Simulation summary

PBEsol+D3 predicts that rhombohedral indium(III) oxide (0001) (d_slab = 4.8 Å) has an electron affinity of 4.50 eV. As measured, In2O3 (Ia-3) has an electron affinity of 4.5 eV. HSE06+D3(BJ) predicts that As on the Ge site (As_Ge) (site 3 of 3) in a sheet of germanium phosphide (GeP) (1 out of 18) has an electron affinity of 3.79 eV. PBEsol gives GaInTe5 (100) (space group I-4) (d_slab = 4.0 Å) (remark: doubtful: the cell's symmetry or starting geometry may have kept it from a lower structure) an electron affinity of 4.86 eV. PBE+D3(BJ) gives the (100) surface of CdSb2 (space group Pna21) (11.3 Å film) an electron affinity of 3.45 eV. PBEsol gives a sheet of TiSn3S7Se (space group Cm) (1 layer) an electron affinity of 6.05 eV. PBEsol predicts that a nanosheet of Ge2Se3Sn2Te (remark: doubtful) has an electron affinity of 3.42 eV. LDA+SOC predicts that a nanosheet of gallium(II) selenide (GaSe) (space group P-6m2) (1L) has an electron affinity of 4.18 eV. When GaSe (phase not stated) is measured, the electron affinity is 3.35 eV. PBE0@PBE gives a nanosheet of ordered W0.5Mo0.5S2 (space group Cm) (2 layers thick) (remark: doubtful) an electron affinity of 3.50 eV. TPSS gives rock salt barium selenide (001) (space group Fm-3m) (d_slab = 16.4 Å) an electron affinity of 2.34 eV. Measurements on BaSe (cubic, Fm-3m) find an electron affinity of 0.95 eV (298 K). vdW-DF-cx predicts that diamond cubic silicon (001) (H-terminated 13.7 Å slab) has an electron affinity of 3.96 eV. HSE06 gives the (010) surface of ScTaO4 (space group P-1) (5.1 Å film) an electron affinity of 1.20 eV. PBE+D3(BJ) predicts that BaCdFP (100) (space group P4/nmm) (d_slab = 8.7 Å) has an electron affinity of 2.46 eV.